Calculated properties

Ti (P63/mmc), O migration by the interstitial mechanism, in the fastest direction, nearly isotropic by RPBE + harmonic transition-state theory on rescaled r2SCAN geometries and vibrations (remark: the same calculation in r2SCAN missed its lab check on diffusivities) → log₁₀ D (D in m²/s) at 100 °C -32.0, log₁₀ D (D in m²/s) at 400 °C -20.5, log₁₀ D (D in m²/s) at 800 °C -15.1, effective activation energy of diffusivity, −kB d(ln D)/d(1/T), at 400 °C 1.92 eV, log₁₀ of the diffusivity prefactor in m²/s at 400 °C -6.1
RhSi (Pnma), O migration by the interstitial mechanism, in the slowest direction, along [100] by RPBE + harmonic transition-state theory on rescaled r2SCAN geometries and vibrations (remark: not checked against measurements; rough, as the barrier is comparable to kT) → log₁₀ D (D in m²/s) at 100 °C -24.5, log₁₀ D (D in m²/s) at 400 °C -16.3, log₁₀ D (D in m²/s) at 800 °C -12.4, effective activation energy of diffusivity, −kB d(ln D)/d(1/T), at 400 °C 1.37 eV, log₁₀ of the diffusivity prefactor in m²/s at 400 °C -6.0
excess nitrogen atom in a-WN, averaged over cells, tunneling neglected by PBEsol + harmonic transition-state theory on rescaled r2SCAN geometries and vibrations (remark: not checked against measurements; a cell of the glass isn't fully settled; a saddle's energy may be too low, if the glass itself settled; one hop may have a higher saddle; leaves out a cell with no converged saddle; exchange with the host's own atoms wasn't searched, and may be easier; for H in metallic glasses such barriers are mostly above the measured ones; a learned potential made the glass; may be off by several orders of magnitude) → log10 diffusivity (m²/s, 25 °C) -46.6, log10 diffusivity (m²/s, 100 °C) -38.5, log10 diffusivity (m²/s, 400 °C) -24.3
RuAl (Pm-3m), O migration by the interstitial mechanism by r2SCAN+rVV10 + harmonic transition-state theory on rescaled r2SCAN geometries and vibrations (remark: not checked against measurements) → log₁₀ D (D in m²/s) at 100 °C -30.3, log₁₀ D (D in m²/s) at 400 °C -19.6, log₁₀ D (D in m²/s) at 800 °C -14.6, effective activation energy of diffusivity, −kB d(ln D)/d(1/T), at 400 °C 1.78 eV, log₁₀ of the diffusivity prefactor in m²/s at 400 °C -6.2